GaAlS₂I₂ [Pc] by HSE06+D3(BJ) => hole mass (harmonic mean over directions) 0.720 m_e, shear modulus (Hill average) 14.14 GPa, Young's modulus (Hill average) 34.84 GPa, highest zone-centre vibration of the computed cell 445.4 cm⁻¹, energy of mixing from GaSI and AlSI in the Pmn21 structure 0.676 meV/atom, Poisson's ratio (Hill average) 0.232
Ba2Ag4Sn2SeS5Te2 [P1] by PBEsol => hole mass (harmonic mean over directions) 0.478 m_e, energy of mixing from BaAg2SnSe3Te and BaAg2SnS3Te in the P1 structure 1.918 meV/atom
InGa3V4O16 [C2] by r²SCAN (remark: doubtful) => hole mass (harmonic mean over directions) 1.190 m_e
Zr₃Sn₂Se₈ [C2/m] by r2SCAN+SOC => hole mass (harmonic mean over directions) 0.521 m_e
PbKF₂Br [Cmcm] by optB86b-vdW (remark: doubtful) => hole mass (harmonic mean over directions) 1.643 m_e
Ga8Te5S3 [Pm] by r2SCAN+D3(BJ) => hole mass (harmonic mean over directions) 0.334 m_e
Al₂GaSe₃ [C2/m] by rev-vdW-DF2 => hole mass (harmonic mean over directions) 0.628 m_e
AlSc₃As₄S₁₆ [I-4] by MVS => hole mass (harmonic mean over directions) 2.863 m_e
Na₂KCsTe₂ [P-3m1] by WC => hole mass (harmonic mean over directions) 0.671 m_e
Cd₂Pb₄Se₅Te [P-3m1] by optB88-vdW => hole mass (harmonic mean over directions) 0.222 m_e, shear modulus (Hill average) 23.19 GPa, Young's modulus (Hill average) 59.90 GPa, elastic constant C11 75.86 GPa, elastic constant C12 32.53 GPa
K₃Cs₃H₄F₂ [C2] by SCAN+rVV10 (remark: doubtful) => hole mass (harmonic mean over directions) 1.312 m_e
Ag₃Rb₂CsAsP [R3m] by rSCAN (remark: doubtful) => hole mass (harmonic mean over directions) 0.894 m_e
ordered In₀.₅Ga₀.₅S [P6₃mc] by rev-vdW-DF2 => hole mass (harmonic mean over directions) 0.289 m_e
CsRbMg2P2 [P4mm] by PBEsol => hole mass (harmonic mean over directions) 0.735 m_e, energy of mixing from CsMgP and RbMgP in the P4/nmm structure 3.715 meV/atom
Zn₂Ba₄PNAs₂ [Pm] by r²SCAN (remark: doubtful) => hole mass (harmonic mean over directions) 0.317 m_e
PdK₂Te₂ [Cmc2₁] by PBEsol => hole mass (harmonic mean over directions) 1.431 m_e, shear modulus (Hill average) 6.65 GPa, Young's modulus (Hill average) 18.23 GPa, highest zone-centre vibration of the computed cell 205.3 cm⁻¹, Poisson's ratio (Hill average) 0.370, longitudinal speed of sound in a polycrystal 2.689 km/s
Zn₇S₃Te₃Se [Cm] by PBEsol => hole mass (harmonic mean over directions) 0.251 m_e, energy of mixing from Zn7S3Te4 and Zn7S3Se4 in the Imm2 structure 3.505 meV/atom
USOCl₂ [R3m] by LDA+U (remark: doubtful) => hole mass (harmonic mean over directions) 5.237 m_e
Zr4Pt4SnGeSi2 [Pm] by PBEsol => hole mass (harmonic mean over directions) 0.491 m_e, shear modulus (Hill average) 66.95 GPa, Young's modulus (Hill average) 176.2 GPa, highest zone-centre vibration of the computed cell 300.2 cm⁻¹, energy of mixing from Zr2Pt2GeSi and Zr2Pt2SnSi in the R3m structure 5.120 meV/atom, Poisson's ratio (Hill average) 0.316
AgYOSe [R-3m] by r2SCAN+rVV10 => hole mass (harmonic mean over directions) 0.958 m_e
La₂OSe₂ [Cmc2₁] by r2SCAN+rVV10 (remark: doubtful) => hole mass (harmonic mean over directions) 1.127 m_e
Y2Ga4ScAlN8 [Amm2] by PBEsol => hole mass (harmonic mean over directions) 2.099 m_e, median energy of the optical transitions 5.788 eV, energy of mixing from YGa2AlN4 and YGa2ScN4 in the Pmm2 structure 4.978 meV/atom
ZnBeGe₂N₄ [Ama2] by PBEsol => hole mass (harmonic mean over directions) 1.513 m_e
MoWTa₂O₁₁ [R3m], nanosheet, 1 layer thick by r2SCAN+rVV10 (remark: doubtful) => hole mass (harmonic mean over directions) 1.682 m_e
Bi₂PoSe₂ [R3m], nanosheet, 2L by r2SCAN+rVV10 => hole mass (harmonic mean over directions) 0.628 m_e
silver cadmium iodide [I-42m] by HLE16 => hole mass (harmonic mean over directions) 1.349 m_e
SnZrSe₄ [P2₁/m], nanosheet, 1 layer thick by TASK => hole mass (harmonic mean over directions) 0.320 m_e
GaInSe₃ [P2₁/m], nanosheet, 3L by GAM => hole mass (harmonic mean over directions) 0.496 m_e
In₂AgPSe₂ [I-4m2] by r²SCAN => hole mass (harmonic mean over directions) 0.143 m_e
palmierite-type Mo₂PbK₂O₈ by vdW-DF => hole mass (harmonic mean over directions) 1.176 m_e
AgYBaSSe₂ [Cmcm] by r²SCAN => hole mass (harmonic mean over directions) 0.477 m_e
Ga₂InBAs₄ [Cm] by mBEEF (remark: doubtful: the gap is so narrow that the bands may be inverted) => hole mass (harmonic mean over directions) 0.076 m_e